First-principles data

compound & space group & case & method & remark & result & observed \\
\hline
Mo$_{5}$Ti$_{3}$ & C2, #5 & - & DFT-HSE06 & - & volume 15.5 Å³/atom & - \\
Ta6AlSn & Pm-3 & - & DFT-r2SCAN & - & density of states within about 0.2 eV of the Fermi level 1.255 states/eV per atom & - \\
Ag$_{5}$Rh & P4/mmm, #123 & - & r2SCAN+SOC & - & density of states within about 0.2 eV of the Fermi level 0.544 states/eV per atom; largest spin moment on one atom 0.814 μB; largest orbital moment on one atom, in size 0.112 μB & - \\
CoGeIrMn & F$\bar{4}$3m, #216 & P = 12 GPa & DFT (LDA) & - & density of states within about 0.2 eV of the Fermi level 0.561 states/eV per atom; mean Fermi velocity 3.184 10⁵ m/s; spin polarisation near the Fermi level -10.03 %; largest spin moment on one atom 3.147 μB & - \\
CsLaS$_{2}$ & P6$_{3}$/mmc, #194 & with the lattice vectors of CsTbS$_{2}$ & HISS & - & theoretical band gap 3.51 eV & - \\
monoclinic Ga$_{2}$Se$_{3}$ & - & +1.6% biaxial strain parallel to (001), zero out-of-plane strain & r2SCAN+rVV10 & - & theoretical band gap 1.57 eV & unstrained Ga2Se3 (β, Cc): band gap 1.98 eV (300 K, indirect, optical absorption) \\
AgZn3InS5 & P1 & - & DFT-r2SCAN & without LO-TO splitting & top optical phonon 346 cm-1 & - \\
BaGa$_{2}$O$_{4}$ & P2$_{1}$, #4 & - & DFT-PBEsol & - & energy of formation -2.28 eV/atom & - \\
C$_{3}$GeSi$_{4}$ & Pmm2, #25 & under biaxial strain of -1% in the (001) plane & rev-vdW-DF2 & - & volume 12.3 Å³/atom & - \\
Al$_{9}$Ti$_{2}$W & Fmmm, #69 & - & PBEsol+DMFT & - & largest lasting moment of a d shell in the paramagnet 0.165 μB; largest instantaneous moment of a d shell 1.650 μB; mass enhancement of the quasiparticles 1.126 & - \\
ordered Mg$_{0.5}$Cd$_{0.5}$SiAs$_{2}$ & I$\bar{4}$, #82 & - & DFT-r2SCAN & - & density 4.324 g/cm³; mean distance to the nearest neighbour 2.430 Å; lattice constant a 5.912 Å; lattice constant c 10.83 Å; mean distance from Mg to its 4 nearest neighbours 2.606 Å; mean distance from Cd to its 4 nearest neighbours 2.656 Å & - \\
Se$_{2}$Ti & P6$_{3}$mc, #186 & under biaxial strain of +0.8% in the (0001) plane & optB88-vdW & - & density of states within about 0.2 eV of the Fermi level 0.329 states/eV per atom; energy relative to the unstrained cell 1.053 meV/atom; mean in-plane stress, positive in tension 1.020 GPa & - \\